DFT results

Crystal	System	Functional	Remark	Thermodynamic charge-state transition energy (+3/0) measured from the valence band top of 4H-SiC [eV]
Si vacancy with N in place of C beside it near the interface of SiO2 on the polar faces of 4H-SiC	3.2 Å into the 4H-SiC from interface 1, the Si face, (0001), of 4H-SiC against SiO2	HISS	one site in one model; the defect moves or rebonds away from this site; its rebonding leaves an atom further out short of a bond; a broken-symmetry spin state; the same calculation in HSE06 missed its lab check	0.39